When epsilon-dititanium nitride is calculated with SevenNet-0 (machine-learned potential), the minimum optical phonon frequency ω_min at the Γ point (imaginary modes negative) is 102.0 1/cm.

We ran PBEsol on As4Ga6PSb in No. 156 and found that its minimum optical phonon frequency ω_min at the Γ point (imaginary modes negative) is 33.60 1/cm, its lattice thermal conductivity at 300 K, averaged over x, y and z is 18.91 W/mK, its lattice thermal conductivity perpendicular to the c axis at 300 K is 22.16 W/mK and its average κ_L at 300 K (isotopically pure) is 19.26 W/mK.

When Zr3S3SeTe2 in Cm (+3% biaxial strain in the (001) plane, other dimensions held) is calculated with rVV10, the minimum optical phonon frequency ω_min at the Γ point (imaginary modes negative) is 33.24 1/cm.

We ran HSE06 on AgCd2InS4 in No. 121 ((001) biaxial strain, ε = -1.5%) and found that its minimum optical phonon frequency ω_min at the Γ point (imaginary modes negative) is 46.56 1/cm.

When CdMgP4Si2 in No. 82 ((001) in-plane biaxial strain of +2.4%, no out-of-plane cell relaxation) is calculated with r²SCAN, the minimum optical phonon frequency ω_min at the Γ point (imaginary modes negative) is 94.35 1/cm.

When LiZrCu4 in F-43m (+1.5% shear strain between [110] and [001]) is calculated with PET-MAD-S 1.6 (machine-learned potential), the minimum optical phonon frequency ω_min at the Γ point (imaginary modes negative) is 119.7 1/cm.

When Ag2InZr in No. 10 is calculated with PBEsol, the minimum optical phonon frequency ω_min at the Γ point (imaginary modes negative) is 38.26 1/cm, the electron-phonon coupling parameter is 0.356 and the mean free path of electrons at 300 K is 8.915 nm.

When BaGeZn in No. 194 is calculated with LDA, the minimum optical phonon frequency ω_min at the Γ point (imaginary modes negative) is 68.20 1/cm.

We ran PET-MAD-S 1.6 (machine-learned potential) on AsGa5P3Sb in No. 160 and found that its minimum optical phonon frequency ω_min at the Γ point (imaginary modes negative) is 44.31 1/cm, its lattice thermal conductivity at 300 K, averaged over x, y and z is 21.19 W/mK, its lattice thermal conductivity perpendicular to the c axis at 300 K is 25.28 W/mK, its c-axis lattice thermal conductivity at 300 K is 13.03 W/mK and its average κ_L at 300 K (isotopically pure) is 21.77 W/mK.

When Si2Sn in No. 44 is calculated with PBEsol, the minimum optical phonon frequency ω_min at the Γ point (imaginary modes negative) is 66.52 1/cm, the lattice thermal conductivity at 300 K, averaged over x, y and z is 40.85 W/mK and the average κ_L at 300 K (isotopically pure) is 47.41 W/mK.

We ran PET-OMAD-S (machine-learned potential) on PdPtTi in No. 194 and found that its minimum optical phonon frequency ω_min at the Γ point (imaginary modes negative) is 64.35 1/cm.

We ran PET-OMAD-S (machine-learned potential) on Cu2NaSe4V in No. 111 and found that its minimum optical phonon frequency ω_min at the Γ point (imaginary modes negative) is 56.43 1/cm.